At the r2SCAN+rVV10 level, the band of the antisymmetric C-H stretch of CH2 bonded to C and Si (mixed with the antisymmetric C-H stretch of CH2 bonded to two C; one mode per cell) at the reacting site after the step Si-H* + Si(nPr)Cl3 → Si-Si(nPr)Cl2* + HCl on Si(100)-(2×1):H with one H bonded to each Si of every dimer (cell covering 1.2 square nanometres) (remark: the product may have lower forms) shows a harmonic wavenumber of 3047 cm-1, an anharmonic wavenumber (Morse estimate) of 2917 cm-1 and a harmonic wavenumber with D in place of H of 2255 cm-1.
According to r2SCAN ΔSCF, a Ga atom (neighbours O at 1.85, 1.86, 1.87 and 1.90 Å; nearest metal Zn at 2.85 Å; 2.44 Å from the defect) at interstitial H (charge +1; as a hydroxyl; nearest metals Ga at 2.4 Å, Zn at 2.6 Å, Zn at 2.8 Å, Ga at 2.8 Å and In at 3.0 Å) in non-crystalline In–Ga–Zn oxide with [In]:[Ga]:[Zn] = 1:1:2 (remark: not checked against measurements; a learned potential made the glass; without the cell's charged background, about 0.2 eV higher per unit of positive charge) has a core-level Ga 2p binding-energy shift (relative to its element's mean in the defect-free film) of 0.23 eV.
According to rev-vdW-DF2, NH2 adsorbed on the Ru(0001) surface at an ethylbenzene precoverage of 1.3 nm⁻² (1.59 nm² cell, PhEt: ethylbenzene) (remark: this method missed its lab check on clean surfaces) has a formation energy (against NH3(g) and H2(g)) of -0.57 eV.
According to r2SCAN meta-GGA, interstitial O in a stack of orthorhombic Hf0.5Zr0.5O2 between TiN(111) electrodes with 5.6 more O per nm² (2.6 Å inside the electrode from interface 1, 6.3×10¹³ per cm²) (remark: one site in one model) has a length of the O atom's shortest bond, to Ti of 1.91 Å and a Bader charge of the O atom of -1.19 e.